DFT results

BaV₂O₆ (barium metavanadate) in C222, (001) surface / r²SCAN / surface energy σ: 0.6 J/m^2
Y₂Si₂O₇ (YDS) in P2₁/c, (102) surface / r²SCAN / surface energy σ: 1.2 J/m^2
ordered ZnTe₀.₇₅S₀.₂₅(100) slab in P4̄3m / r²SCAN / surface energy σ: 0.5 J/m^2
Ta₁₁WSi₂₄(110) slab in C2 / r²SCAN / surface energy σ: 2.1 J/m^2
distorted perovskite strontium hafnium sulfide(001) slab / r²SCAN / surface energy σ: 0.7 J/m^2
Ba4PdSn11O16 in Pm, (100) surface / r²SCAN (remark: perhaps lowered by a distortion) / surface energy σ: 0.4 J/m^2
Cd₃(PO₄)₂ (cadmium orthophosphate) in P2₁/c, (131̄) surface / r²SCAN / surface energy σ: 0.7 J/m^2
Ag₂CdGeTe₂Se₂(100) slab in C2 / r²SCAN+rVV10 / surface energy σ: 0.3 J/m^2
La₂Pd₅Cu₅(100) slab in Cmmm / r²SCAN / surface energy σ: 1.4 J/m^2
MgCuZn in Imma, (001) surface / r²SCAN / surface energy σ: 1.4 J/m^2
Sc₄CN(311̄) slab in C2/m / r²SCAN / surface energy σ: 1.3 J/m^2
Mn₄Fe₃Al₂(010) slab in P1̄ / r²SCAN / surface energy σ: 1.9 J/m^2
Zr₂GaSi(001) slab in Amm2 / r²SCAN / surface energy σ: 1.8 J/m^2
Mg₂GeO₄ (magnesium orthogermanate) in Fd3̄m, (100) surface / r²SCAN+U / surface energy σ: 1.7 J/m^2
Y3Co2Ga9 in Immm, (013) surface / r²SCAN / surface energy σ: 1.3 J/m^2
Sc2SbS in Pnma, (013) surface / r²SCAN+rVV10 / surface energy σ: 1.1 J/m^2
HfZn₈Si₇Sb₁₆(100) slab in I4̄ / r²SCAN / surface energy σ: 0.6 J/m^2
Sr3CaTi4O12 in Pm, (12-1) surface / r²SCAN / surface energy σ: 1.3 J/m^2
Y₃Ge₄(010) slab in Cmcm / r²SCAN / surface energy σ: 0.9 J/m^2
LaPt₅(213̄1) slab in P6/mmm / r²SCAN / surface energy σ: 1.7 J/m^2
chalcopyrite ZnGeSb₂(111) slab / r²SCAN (remark: may be polar) / surface energy σ: 0.6 J/m^2
Y₂ZrPd₃Al₃(122) slab in Amm2 / r²SCAN+rVV10 / surface energy σ: 1.7 J/m^2
Hf₅ZrN₅(010) slab in C2/m / r²SCAN / surface energy σ: 1.7 J/m^2
KBaAsO₄(111) slab in Pnma / r²SCAN / surface energy σ: 0.6 J/m^2